Simulation summary

Q: What does PET-OMAD-S (machine-learned potential) give for RbKHgSb (space group P63mc)?
A: The G_VRH is 5.55 GPa, the Young's modulus (Voigt–Reuss–Hill average) is 14.81 GPa, the E − E(P-6m2) is -0.54 meV per atom, the Poisson's ratio νH in the Hill approximation is 0.334, the longitudinal sound velocity vl (polycrystalline) is 2.092 km s⁻¹ and the speed of sound (shear waves, polycrystal) is 1.044 km s⁻¹.

Task: estimate the PET-OMat-S (machine-learned potential) result for CoRu2Al2 (space group Imm2).
Answer: G_VRH 93.60 GPa, Young's modulus (Voigt–Reuss–Hill average) 240.6 GPa, Poisson's ratio νH in the Hill approximation 0.285, longitudinal sound velocity vl (polycrystalline) 6.299 km s⁻¹, speed of sound (shear waves, polycrystal) 3.452 km s⁻¹ and Debye temperature ΘD from the average sound velocity 483.4 K